DFT results

With r2SCAN, we obtain for Hf4MoWPb2 [P4/mmm] (+3% biaxial strain in the (100) plane, other dimensions held) a mean NN distance of 2.962 Å, a shortest Pb–X distance (X in the first shell) of 3.113 Å and a maximum distance from Pb to its first-shell neighbors of 3.580 Å.